Computed values

Br2O5 (space group P21/c)
functional: r2SCAN+rVV10
computed energy band gap: 2.78 eV

LaRhAl₄ (space group Pmma), without spin polarization
functional: r2SCAN
shear modulus: 59 GPa
Young's modulus of elasticity: 146 GPa

NaTlTe₂ (space group I-42d)
functional: r2SCAN+rVV10
shear modulus: 4 GPa
Young's modulus of elasticity: 11 GPa

KNaNi₂F₆ (space group Pmn2₁)
functional: r2SCAN
mean atomic volume: 12.2 Å³/atom

nickel phosphorus triselenide (space group C2/m)
functional: constrained RPA (on PBEsol's bands without spin)
constrained-RPA on-site interaction U for the frontier d manifold: 1.3 eV
intra-atomic exchange parameter J_cRPA for the frontier d states: 0.24 eV
correlation strength U/W of the frontier d bands from constrained RPA: 1.02
ratio (cost of electron transfer between two ions)/(orbital broadening by hopping): 1.23

La2CuTcO6 (space group P21/c)
functional: r2SCAN
max. atomic moment: 1.58 Bohr magnetons
spontaneous magnetization: 0.00 T
magnetic energy difference ΔE = E_other − EFM (lowest-energy other order): -117 meV per magnetic atom

WMoNi₈ (space group P4/m)
functional: r2SCAN
formation energy from the elements: -0.05 eV atom⁻¹

Mn₄Rh₅Ge (space group R-3m)
functional: r2SCAN+rVV10
net spin moment: 0.00 Bohr magnetons per atom

BaCu₂Si₂ (space group I4/mmm)
functional: r2SCAN
ρ: 5.65 g/cm3
energy relative to the most stable decomposition products: 94 meV/atom
cohesive energy per atom: 4.09 eV atom⁻¹
total DOS at the Fermi energy: 0.39 per eV per atom

CsCuCl5 (space group C2/c)
functional: PBE
net spin moment: 0.14 Bohr magnetons per atom

Na₂PdAs₂ (space group Cmcm)
functional: HSE06
computed minimum direct energy gap: 1.08 eV

LiRuSn₄ (space group I4/mcm)
functional: r2SCAN
ρ: 7.80 g/cm3
cohesive energy per atom: 3.71 eV atom⁻¹
total DOS at the Fermi energy: 0.37 per eV per atom

PrCrGe₃ (space group P6₃/mmc)
functional: PBE
formation energy from the elements: -0.38 eV atom⁻¹

GaSbO₃ (space group R-3)
functional: r2SCAN+D4
ρ: 5.40 g/cm3

Ti₂VCo₆Ge₃ (space group I4/mmm)
functional: r2SCAN
ρ: 8.24 g/cm3
energy relative to the most stable decomposition products: 7 meV/atom
cohesive energy per atom: 4.93 eV atom⁻¹
total DOS at the Fermi energy: 0.19 per eV per atom

Na₂Ni₂Pd₃S₆ (space group Immm)
functional: r2SCAN+rVV10
net spin moment: 0.00 Bohr magnetons per atom